Q: What does DFT (LDA) give for Cd4SSe2Te in P3m1 (remark: without LO-TO splitting)?
A: The highest optical phonon frequency at Γ is 287 1/cm.